DFT (PBEsol) predicts that a neutral Zr-on-Pd antisite in ZrIrPdAl (space group F-43m) (32-atom cell, from the pure elements) has a defect formation energy of 1.12 eV.
SevenNet-0 (machine-learned potential) gives neutral antisite Pb on the Zr sublattice (7-fold site) in hexagonal Zr5Pb3As (space group #193) (pure-element reservoirs, 36-atom supercell) a defect formation energy of 2.37 eV.
PET-OMat-S (machine-learned potential) predicts that a neutral missing Ge atom (site 2 of 3) in rhombohedral Sn3Si4Ge7 (space group #146) (pure-element reservoirs, 28-atom supercell) (remark: doubtful: a label or description may not fit the structure that was computed) has a defect formation energy of 2.49 eV.
r2SCAN meta-GGA gives a neutral missing Pt atom in triclinic PtGe2 (space group #2) (36-atom host supercell, Ge-rich regime) a defect formation energy of 2.06 eV.
MACE-MPA-0 (machine-learned potential) predicts that a neutral missing Sb atom (5-fold site) in tetragonal Ca2MgNi4Sb3 (space group #115) (pure-element reservoirs, 30-atom supercell) has a defect formation energy of 2.57 eV.
HSE06 hybrid DFT gives a neutral Sb vacancy (next to 1 Al, 2 Ga and 1 In) in InGa4AlSb6 (space group P2) (24-atom cell, from the pure elements) (remark: doubtful: it includes the strain energy of another functional's geometry) a defect formation energy of 3.06 eV.
SevenNet-l3i5 (machine-learned potential) gives a neutral missing Pd atom (site 2 of 5) in tetragonal MnPd12Sb3 (space group #123) (pure-element reservoirs, 32-atom supercell) a defect formation energy of 0.84 eV.
r2SCAN meta-GGA predicts that neutral antisite C on the Al sublattice in rhombohedral Hf2TaAlC3 (space group #160) (pure-element reservoirs, 28-atom supercell) has a defect formation energy of 3.69 eV.
HSE06 hybrid DFT gives a neutral Al vacancy in InAl2BN4 (space group P-42m) (64-atom cell, from the pure elements) (remark: doubtful: it includes the strain energy of another functional's geometry) a defect formation energy of 7.58 eV.
HSE06 hybrid DFT predicts that a neutral missing O atom (site 2 of 3) in triclinic CuB2SnO6 (space group #2) (pure-element reservoirs, 30-atom supercell) (remark: doubtful: it includes the strain energy of another functional's geometry) has a defect formation energy of 6.22 eV.
r2SCAN meta-GGA predicts that a neutral Ga-on-Co antisite in ZrCoGa2 (space group Cmcm) (32-atom cell, from the pure elements) has a defect formation energy of 0.28 eV.
HSE06 hybrid DFT predicts that a neutral missing Ir atom in monoclinic CaYIr2Ga (space group #5) (pure-element reservoirs, 35-atom supercell) (remark: doubtful: it includes the strain energy of another functional's geometry) has a defect formation energy of 1.87 eV.
DFT (PBEsol) predicts that a neutral C interstitial defect in tetragonal Ga5AlSn (space group #123) (pure-element reservoirs, 28-atom supercell) (remark: doubtful) has a defect formation energy of 4.45 eV.
HSE06 hybrid DFT predicts that neutral interstitial Sb in tetragonal Ba4SbSe2Br (space group #139) (pure-element reservoirs, 32-atom supercell) (remark: doubtful: it includes the strain energy of another functional's geometry) has a defect formation energy of 2.93 eV.
MACE-MPA-0 (machine-learned potential) gives a neutral O interstitial defect in orthorhombic SnZnSe2 (space group #59) (pure-element reservoirs, 32-atom supercell) a defect formation energy of -0.90 eV.
DFT (PBEsol) gives a neutral missing Sc atom (14-fold site) in orthorhombic Sc3P (space group #62) (32-atom host supercell, Sc-rich regime) a defect formation energy of 2.64 eV.
DFT (PBEsol) gives a neutral He interstitial defect in rhombohedral LaGe3 (space group #166) (48-atom host supercell, Ge-rich regime) a defect formation energy of 2.15 eV.
DFT-LDA predicts that a neutral missing Mo atom (site 3 of 3) in trigonal W2Mo3AlN6 (space group #156) (pure-element reservoirs, 48-atom supercell) (remark: doubtful: it includes the strain energy of another functional's geometry) has a defect formation energy of 2.99 eV.
r2SCAN meta-GGA predicts that a neutral missing Ir atom (site 3 of 3) in orthorhombic Ti6WIr5 (space group #65) (pure-element reservoirs, 36-atom supercell) has a defect formation energy of 1.51 eV.
DFT (PBEsol) gives neutral antisite S on the Ru sublattice in tetragonal RuCu3S4 (space group #121) (pure-element reservoirs, 32-atom supercell) a defect formation energy of 1.72 eV.
HSE06 hybrid DFT gives a neutral H interstitial defect in orthorhombic CaInAlS4 (space group #63) (pure-element reservoirs, 28-atom supercell) (remark: doubtful: it includes the strain energy of another functional's geometry) a defect formation energy of 1.46 eV.
BEEF-vdW gives neutral antisite Al on the Sn sublattice in tetragonal La5Al2Sn (space group #140) (pure-element reservoirs, 32-atom supercell) (remark: doubtful: it includes the strain energy of another functional's geometry) a defect formation energy of 1.27 eV.
HSE06 hybrid DFT predicts that a neutral missing Al atom (5-fold site) in tetragonal LaGaAl3 (space group #107) (pure-element reservoirs, 45-atom supercell) (remark: doubtful: it includes the strain energy of another functional's geometry) has a defect formation energy of 0.41 eV.
PET-OMat-S (machine-learned potential) predicts that a neutral N interstitial in Sc4InGaN2 (space group P-6m2) (32-atom cell, from the pure elements) has a defect formation energy of -0.73 eV.
DFT (PBEsol) predicts that a neutral missing Cu atom in cubic MgScPtCu (space group #216) (pure-element reservoirs, 32-atom supercell) has a defect formation energy of 0.36 eV.
r²SCAN+SOC predicts that a neutral missing W atom (next to 3 Ag and 9 Al) in trigonal W2AgCuAl8 (space group #149) (pure-element reservoirs, 36-atom supercell) (remark: doubtful: it includes the strain energy of another functional's geometry) has a defect formation energy of 0.27 eV.
r2SCAN meta-GGA gives neutral antisite Nb on the Rh sublattice in cubic Nb3Rh (space group #225) (32-atom host supercell, Nb-rich regime) a defect formation energy of -0.42 eV.
DFT (PBEsol) predicts that a neutral missing Au atom in tetragonal Ti4AuAg (space group #123) (pure-element reservoirs, 24-atom supercell) has a defect formation energy of 2.19 eV.
HSE06 hybrid DFT predicts that a neutral missing Mg atom in tetragonal Mg2ZnGa9 (space group #123) (pure-element reservoirs, 24-atom supercell) (remark: doubtful: it includes the strain energy of another functional's geometry) has a defect formation energy of 0.48 eV.
rev-vdW-DF2 gives neutral antisite Cu on the Pd sublattice in orthorhombic Pd4Cu5 (space group #71) (27-atom host supercell, Cu-rich regime) (remark: doubtful: it includes the strain energy of another functional's geometry) a defect formation energy of -0.27 eV.
r2SCAN meta-GGA predicts that neutral antisite Pd on the Zr sublattice in hexagonal ZrPdAg (space group #194) (pure-element reservoirs, 36-atom supercell) (remark: doubtful: the cell's symmetry or starting geometry may have kept it from a lower structure) has a defect formation energy of 1.05 eV.
HSE06 hybrid DFT predicts that a neutral N interstitial defect in tetragonal MgZrGa2 (space group #123) (pure-element reservoirs, 32-atom supercell) (remark: doubtful: it includes the strain energy of another functional's geometry) has a defect formation energy of -0.03 eV.